Simulation summary

We ran DFT-PBEsol on a single Rh adatom on Rh(111) with Sn in a quarter of its top layer (remark: the added element's arrangement is assumed) and found that its distance to the nearest Rh atom (at its lowest site) is 2.43 Å, its height above the clean surface's outermost atom (at its lowest site) is 1.59 Å, its Bader charge (at its lowest site) is -0.13 e and its magnitude of its Hirshfeld spin moment (at its lowest site) is 0.00 μB.